Calculated properties

Calculations on NaAl₂TaO₆ (space group R3̄, #148) with r2SCAN meta-GGA yield an energy of formation of -2.98 eV per atom.